Relaxed structures from a DFT study of N on O's site near the interface of amorphous Al2O3 on amorphous InGaZn4O7

They can include metastable forms and reference structures, such as a clean host or a free molecule. Learned potentials proposed many of the starting structures, and made any amorphous part.

A periodic cell (Al104Ga22In22NO309Zn88, charge +4, net moment 1 μB), relaxed in HSE06:
546
Lattice="11 11 0 -11 11 0 0 0 25.5228" pbc="T T T"
Al 3.638 12.375 0.019
Zn 3.62 15.41 0.025
Zn 3.63 4.39 0.1
Al -7.353 12.36 0.053
O -2.401 7.777 0.179
Zn 0.588 12.402 0.158
O -5.418 14.938 0.173
O 5.567 14.891 0.16
O -2.385 18.793 0.174
Zn 0.585 1.319 0.265
Al -0.264 15.637 0.33
Zn 2.291 17.987 0.326
Al -0.25 4.592 0.426
Zn 2.271 6.998 0.388
Zn -5.887 8.665 0.358
Zn 5.124 8.653 0.382
Zn -0.429 18.935 0.415
Zn -0.459 7.916 0.491
Ga -4.342 11.511 0.501
Ga 6.652 11.509 0.504
O -3.981 9.742 0.573
O 7.032 9.746 0.576
In -3.404 5.839 0.672
O -7.779 8.847 0.747
In -3.38 16.845 0.666
O 3.224 8.862 0.765
O 3.021 5.629 1.443
O -4.966 7.226 1.397
O 6.046 7.22 1.411
Zn -2.352 13.316 1.394
Zn 8.64 13.288 1.424
O 3.031 16.626 1.407
O -7.008 12.883 1.705
O 3.972 12.894 1.67
O -0.538 12.584 1.792
O -0.557 1.554 1.87
O -3.185 14.992 2.049
O -3.198 3.97 2.074
O 0.898 7.619 2.111
In -3.242 8.456 2.118
In 7.779 8.459 2.109
O -4.094 12.37 2.103
O 6.879 12.366 2.104
O -0.098 15.511 2.112
O 0.894 18.619 2.07
O -0.094 4.503 2.196
In -5.224 14.206 2.26
In 5.752 14.209 2.251
Zn -6.51 6.545 2.357
Zn 4.508 6.534 2.369
O -2.346 6.584 2.542
O -2.31 17.593 2.546
Zn 1.408 5.726 2.61
Zn -8.621 8.913 2.602
Zn 2.408 8.918 2.611
Zn 1.406 16.725 2.56
Zn -0.304 10.917 2.73
Zn 10.744 10.888 2.84
O -1.438 9.358 2.931
O -9.294 10.699 3.019
O 1.684 10.706 2.997
Ga -7.921 11.964 3.046
Ga 3.073 11.987 3.015
O -1.451 20.355 2.974
Zn 0.359 13.816 3.139
Zn 0.355 2.789 3.196
O -6.083 15.883 3.286
O 4.924 15.899 3.282
Zn -0.487 18.681 3.503
In -2.039 4.832 3.641
Zn -0.473 7.721 3.564
O -7.183 7.924 3.603
O 3.809 7.907 3.611
O -4.018 9.596 3.64
O 6.964 9.554 3.639
In -2.021 15.825 3.627
O 2.204 2.446 3.816
O -6.567 11.016 3.832
O 4.399 11.012 3.803
Zn 6.315 11.606 3.823
Zn -4.66 11.652 3.845
O 2.196 13.456 3.785
O 5.501 13.535 4.345
Zn 5.301 8.917 4.435
Zn -5.721 8.987 4.424
O -5.436 13.544 4.356
O 1.985 16.456 4.439
O 1.99 5.456 4.47
In 3.494 3.859 4.584
Ga -2.334 10.024 4.583
Ga 8.649 9.972 4.617
In 3.485 14.871 4.572
O -0.785 3.386 4.723
O -0.714 11.18 4.748
O -0.758 14.401 4.681
Zn -5.221 5.763 4.815
O 10.284 11.135 4.808
Zn -5.215 16.72 4.825
O 0.952 19.376 4.818
O 0.973 8.416 4.883
O -1.007 6.32 5.011
Zn 1.075 10.386 5.017
O -1.014 17.308 5.019
Zn 2.643 7.293 5.077
Zn 2.636 18.312 5.06
O -3.404 5.037 5.278
Zn -9.98 10.306 5.27
O 7.655 11.394 5.331
O -3.398 16.004 5.259
O -3.311 11.427 5.365
O -4.619 7.403 5.545
O 6.368 7.366 5.569
In 0.398 4.85 5.744
Zn -6.723 11.512 5.704
Zn 4.26 11.517 5.677
In 0.423 15.817 5.742
O -2.024 8.641 5.763
O -2.074 19.615 5.844
Ga -2.846 6.888 5.895
Zn -1.565 12.54 5.94
Zn 9.409 12.559 5.851
Ga -2.856 17.826 5.895
O 4.649 15.667 6.048
In 6.427 14.255 6.127
O -6.338 15.63 6.056
O -5.965 9.747 6.208
O 5.009 9.735 6.171
O 2.392 11.233 6.156
O -8.566 11.27 6.218
In -4.524 14.214 6.175
In -0.213 18.911 6.54
In -0.218 7.992 6.599
O 1.769 3.612 6.739
O 1.791 14.569 6.742
O 3.245 18.725 6.84
O 3.288 7.656 6.852
Zn -4.375 10.782 6.883
Zn 6.585 10.788 6.863
Zn 1.499 1.7 6.984
O -5.608 12.457 7.021
O 5.351 12.463 7.023
Zn 1.513 12.658 7.018
O 8.145 13.422 7.063
Zn -5.664 8.107 7.194
Zn 5.351 8.13 7.235
O -2.775 13.473 7.156
Zn 2.842 9.568 7.276
O 0.544 6.181 7.443
Zn -8.16 9.601 7.423
O 0.564 17.16 7.419
O 0.775 20.482 7.391
O -0.304 1.465 7.57
O -0.288 12.424 7.624
O -2.286 6.92 7.726
O 0.861 9.335 7.668
O -2.293 17.795 7.721
Zn 4.696 5.142 7.912
Zn 4.653 16.083 7.948
O -4.759 15.018 8.184
O 6.244 15.026 8.165
Zn 2.336 17.774 8.226
Zn 2.288 6.847 8.252
Zn -1.372 2.814 8.414
O -4.235 9.602 8.397
O 6.722 9.613 8.394
O -5.45 6.737 8.513
O 5.639 6.735 8.537
Ga 1.949 3.873 8.571
Zn 0.12 10.802 8.634
Zn -6.776 12.231 8.553
Zn 4.164 12.157 8.566
Zn -1.257 13.837 8.589
Ga 1.952 14.777 8.604
Zn -0.003 21.784 8.557
Zn -3.717 5.653 8.711
Zn 6.898 13.265 8.651
O 3.861 10.239 8.803
Zn -3.979 13.355 8.789
Zn -3.674 16.552 8.822
Zn -0.74 5.719 8.942
In 8.262 8.425 9.012
O -7.191 10.355 8.967
O 2.524 13.075 9.008
O -8.437 13.17 8.969
Zn -0.742 16.696 8.95
O 3.141 5.155 9.093
O 3.104 16.097 9.115
O -2.202 4.446 9.16
In -2.701 8.486 9.179
O -2.195 15.43 9.408
O 0.437 4.058 9.549
O 0.382 15.025 9.485
O 9.444 10.031 9.588
O -1.428 10.067 9.685
O 5.688 12.337 9.863
O -5.344 12.451 9.918
O 2.394 18.716 9.86
O 2.27 7.65 9.969
Zn -5.366 10.208 9.977
O 8.529 12.976 9.992
Zn 5.663 10.2 10.053
O -2.412 13.001 10.1
O -9.919 10.88 10.193
O 1.239 10.947 10.314
O -0.519 18.099 10.272
O -3.521 7.01 10.375
O -0.7 7.016 10.393
Zn 5.593 7.192 10.41
Zn -5.52 7.25 10.38
O -3.434 18.068 10.417
In 2.879 9.558 10.507
In -8.195 9.612 10.718
Ga -2.433 11.302 10.727
Ga 8.477 11.269 10.665
Ga -2.637 3.672 10.817
In -9.04 12.632 10.9
Ga 1.132 18.191 11.047
Zn 3.501 5.218 11.06
Ga 0.943 7.229 11.113
O 4.744 8.746 11.144
O -6.276 8.849 11.22
O -3.83 10.285 11.173
In 2.194 12.667 11.198
Ga -2.571 14.654 11.152
Zn 3.441 16.099 11.165
Zn -0.113 10.05 11.343
Ga 5.399 13.372 11.327
Ga -5.599 13.538 11.343
O 6.621 14.758 11.338
Zn -0.307 20.774 11.269
O 7.109 10.359 11.365
O -4.383 14.936 11.351
Zn 0.352 4.337 11.501
O 3.755 14.193 11.485
Zn 0.315 15.364 11.479
O 3.692 11.188 11.58
O -7.269 14.336 11.658
Zn -1.978 17.94 11.694
O -1.509 4.711 11.81
Zn -2.199 6.735 11.784
O -6.096 6.113 11.948
O -7.79 11.375 11.941
O 4.941 6.11 12.028
O 9.687 11.239 12.037
O -1.486 15.967 11.965
O 1.157 19.755 12.018
O 1.694 5.74 12.097
O 0.477 13.524 12.086
O 1.7 16.719 12.071
O 0.612 2.523 12.205
O 0.899 8.693 12.178
O -1.386 11.139 12.264
O -1.648 19.566 12.739
Zn -4.744 5.045 12.784
Zn -4.444 16.311 12.816
Zn -6.256 7.862 12.944
Zn 4.773 7.901 12.921
Zn -3.408 9.764 12.941
O -2.602 13.52 12.865
Ga -0.942 1.673 13.023
Zn 7.684 9.574 13.039
O -5.479 12.615 13.02
O -2.157 8.262 13.105
O 5.49 12.605 13.123
Ga -0.941 12.758 13.09
O 8.446 13.533 13.193
Al 4.03 11.495 13.254
O -3.169 5.92 13.544
Al -7.024 11.746 13.454
O 2.753 12.612 13.534
Zn -6.8 14.626 13.619
Zn -1.949 4.431 13.718
Zn -0.353 8.557 13.727
Zn 0.045 19.482 13.671
Al 2.092 6.244 13.807
O 3.043 7.719 13.817
Zn 4.169 14.125 13.904
Zn -1.376 16.361 13.941
O -3.091 17.233 13.884
O 3.048 18.592 13.879
O -4.718 8.516 14.044
Al 2.111 17.073 14.05
O 6.271 8.391 14.103
Ga -3.968 13.159 14.063
Zn 1.322 2.522 14.155
Zn 1.336 13.732 14.173
O 2.714 15.397 14.226
Ga 7.004 13.038 14.263
O -7.818 13.066 14.327
O -4.856 14.939 14.272
O -0.274 3.923 14.434
O 4.046 10.136 14.389
O -6.846 10.212 14.361
O 6.232 14.854 14.443
O 0.357 17.659 14.387
O -0.052 1.156 14.492
Al -3.291 7.416 14.532
O -3.905 10.955 14.49
O -0.398 14.86 14.451
O 2.966 4.938 14.644
O 0.633 6.822 14.555
O 7.012 10.806 14.574
O -0.172 12.318 14.638
Al 2.53 9.157 14.685
O 0.9 9.749 14.703
O 1.182 20.648 14.771
Al -8.161 9.035 14.886
Al -5.239 9.916 15.186
Al -3.631 18.353 15.196
Al 5.647 9.702 15.322
O -1.823 7.741 15.565
Al 0.146 21.828 15.566
Al 0.035 10.96 15.676
O -3.311 12.974 15.818
Al -4.791 4.993 15.881
O -4.268 6.688 15.906
O 9.53 10.095 15.925
O 7.788 12.732 15.948
O 4.175 13.713 15.858
Al -0.284 7 15.976
Al -4.735 15.542 15.971
Al -0.189 3.874 16.14
Al 3.055 3.988 16.119
O -1.584 10.295 16.072
Al 7.932 10.922 16.12
Al -3.063 11.232 16.062
Al 3.07 15.188 16.107
O 4.519 16.355 16.053
O 2.152 17.029 16.061
O 1.493 3.142 16.235
O 6.238 6.307 16.152
Al -0.217 14.679 16.158
Al 0.498 17.594 16.194
O 1.502 14.135 16.262
O -6.258 14.469 16.326
O -2.078 18.245 16.299
O 4.698 8.342 16.447
O 2.51 8.571 16.436
O -7.745 8.664 16.516
O 6.978 8.889 16.494
N 3.573 7.769 16.617
O -4.256 9.243 16.623
O -5.634 11.29 16.579
O -0.652 5.488 16.748
O 5.34 11.019 16.698
O -0.509 16.314 16.805
O -3.237 15.303 16.861
O -3.422 4.391 16.958
O -10.275 11.422 17.042
Al -1.794 8.777 17.119
O 0.816 11.419 17.107
Al 4.757 12.694 17.109
O 0.388 19.147 17.078
Al -1.349 19.704 17.052
O -0.027 8.203 17.238
Al -6.063 12.889 17.205
O -1.133 3.005 17.275
O -1.084 13.743 17.309
Al 3.624 17.247 17.388
Al 1.524 1.821 17.479
Al -4.492 7.614 17.533
Al 7.972 13.63 17.488
Al -2.176 16.617 17.511
Al -2.211 5.512 17.647
Al 1.568 12.88 17.551
Al -2.936 13.593 17.566
O 2.906 4.769 17.724
Al 6.327 7.445 17.723
O -3.318 11.377 17.842
Al 2.047 19.67 17.788
Al 3.473 6.395 17.897
O -2.748 7.202 17.919
O 7.703 10.992 17.897
O -7.733 12.599 17.863
O 3.181 15.556 17.922
Al -4.864 10.418 18.023
O 3.243 12.436 18.008
O 6.101 13.491 18.086
Al 6.087 10.354 18.188
O -4.768 13.59 18.209
O -5.738 6.521 18.303
Al 1.349 8.651 18.261
O -3.313 17.596 18.54
O 2.615 18.193 18.549
O 5.043 6.401 18.557
O 2.234 7.191 18.743
O -1.79 9.602 18.724
O -1.494 20.412 18.678
O 1.083 2.85 18.839
O -8.717 10.088 18.807
O 5.778 8.788 18.931
O -5.111 8.893 18.92
O 2.212 10.001 18.941
O 1.115 13.899 18.934
Al -0.813 3.078 19.116
O 8.765 12.954 19.071
Al -0.76 14.162 19.144
O -1.695 15.718 19.076
O -1.79 4.687 19.199
Al -7.629 11.402 19.238
Al 2.444 3.965 19.316
Al 8.95 11.15 19.26
O -5.865 11.312 19.325
Al -2.096 11.33 19.307
Al 3.309 11.308 19.345
O -2.242 13.108 19.256
Al 2.512 15.075 19.445
O 5.1 11.201 19.456
Al 5.734 14.132 19.685
Al -5.189 14.178 19.785
O 0.464 8.593 19.917
Al -5.71 6.023 20.017
Al -1.286 8.571 20.017
O -7.048 14.197 20.006
O 1.255 16.295 20.012
O -4.445 4.748 20.053
O 1.309 5.134 20.097
O 3.969 14.115 20.113
Al -2.757 16.665 20.126
O 0.817 19.429 20.091
Al -0.914 19.543 20.072
Al 5.34 5.949 20.243
O 10.683 11.276 20.211
O -4.435 15.72 20.18
O -0.386 11.38 20.311
Al 2.167 17.951 20.273
O -2.058 7.076 20.443
Al -9.773 10.177 20.374
O -1.674 18.075 20.435
Al -2.775 5.431 20.453
Al 2.249 6.768 20.463
Al -5.919 8.709 20.519
Al 1.049 10.239 20.472
Al 5.014 8.681 20.571
O 7.751 10.801 20.574
O -3.26 10.91 20.609
O 3.695 16.644 20.607
O 3.703 5.662 20.746
O -8.553 11.509 20.749
O 2.374 11.472 20.825
O -0.383 3.01 20.916
O -7.64 8.372 20.935
O 3.292 8.305 20.988
Al 6.143 11.417 21.024
Al -4.889 11.458 20.969
O -0.409 14.146 20.977
O -5.073 7.244 21.14
O 5.969 13.164 21.14
O 5.922 7.276 21.217
O -5.158 13.171 21.199
Al 0.664 15.46 21.424
Al 0.732 4.244 21.489
O -5.707 10.043 21.626
O -1.41 20.231 21.645
Al -0.218 1.39 21.673
O -1.521 9.191 21.663
O 5.287 9.99 21.676
Al -0.26 12.551 21.705
Al -6.845 13.735 21.868
Al 4.282 13.677 21.857
O 2.265 14.791 22.029
O -2.549 16.604 22.02
O 2.365 3.692 22.108
O 1.888 17.641 22.084
O -2.421 5.505 22.171
O 1.841 6.598 22.169
Al -1.974 7.33 22.227
Al 8.436 10.481 22.222
Al -2.569 10.556 22.249
Al -1.937 18.339 22.179
O -10.05 10.166 22.306
O 0.933 10.062 22.357
O 9.249 12.144 22.493
Al 3.36 16.37 22.48
Al 3.382 5.362 22.618
Al -8.636 11.373 22.563
Al 2.343 11.358 22.599
O -1.753 12.195 22.563
Al -7.985 8.098 22.703
O 3.994 12.154 22.728
Al 2.992 8.107 22.779
O -7.041 12.195 22.751
O -6.22 15.148 22.834
O 4.782 15.115 22.811
O 1.075 1.671 22.941
O 6.834 11.368 22.935
O -0.062 4.681 23.027
O 7.683 8.008 23.009
O -4.172 11.395 22.968
O 1.078 12.66 22.954
O -0.134 15.868 22.965
O -6.745 6.87 23.119
Al -5.007 7.26 23.093
Al 6.022 7.3 23.117
O -3.349 7.918 23.065
O 4.25 6.893 23.19
O -0.52 7.475 23.233
O -0.513 18.533 23.24
Al -1.974 15.635 23.333
Al -0.347 20.347 23.35
O -3.366 3.389 23.428
Al -0.376 9.303 23.395
O -7.737 9.885 23.444
Al -5.936 10.594 23.379
Al 5.057 10.568 23.402
O -3.394 14.449 23.4
Al -1.897 4.498 23.466
O 3.25 9.868 23.483
Al 7.932 12.658 23.549
Al -3.106 12.728 23.552
Al 0.875 17.4 23.629
Al 0.86 6.353 23.699
Al 1.691 14.33 23.763
Al 1.671 3.286 23.852
O -2.025 9.97 23.896
O 8.996 10.001 23.891
Al 6.099 15.234 24.007
Al -4.895 15.278 24.013
O 2.332 5.112 24.126
O -5.233 8.916 24.065
O 5.782 8.916 24.096
O 2.351 16.135 24.064
O -4.447 5.901 24.217
O 1.951 7.874 24.223
O -4.419 16.946 24.214
O 1.979 18.898 24.167
Al -3.276 8.907 24.576
Al 7.759 8.927 24.573
O 3.067 13.761 24.719
O -7.925 13.762 24.781
Al -8.845 9.593 24.98
Al 2.125 9.591 25.016
O 0.339 20.568 25.046
O 0.311 9.529 25.09
O -5.937 11.425 25.075
O 5.063 11.429 25.069
O 0.452 14.227 25.092
O -1.872 15.79 25.113
O 0.46 3.167 25.202
O -1.858 4.719 25.208
O -2.993 12.502 25.263
O 8.033 12.462 25.267
O 0.371 6.158 25.447
O 0.403 17.193 25.396
O -8.793 11.337 25.497
O 2.188 11.35 25.467
